Compound  Space group  Case  Method  Result  measured
tetragonal Bi2RuScO6  P4/mmm, #123  -  DFT (PBE)  computed electronic band gap 0.00 eV  -
8H-ZnS  -  uniaxial strain ε = +1.5% along [0001]  HSE06@PBE  computed direct band gap 3.092 eV  unstrained ZnS (8H, P63mc): band gap = 3.83 eV
rutile HfO2  -  starting from the Imma phase  PET-OMAD-S (machine-learned potential)  ΔE relative to Pa-3 -94.80 meV/atom  -
Hf3ZrO8  P-42m  -  PET-OMat-S+D3(BJ) (machine-learned potential)  volume 11.1 Å^3/atom  -